{"formula": "NbVO₄", "sg": "C2/m, no. 12", "xc": "vdW-DF", "magnetic moment [μB per atom]": 0.33}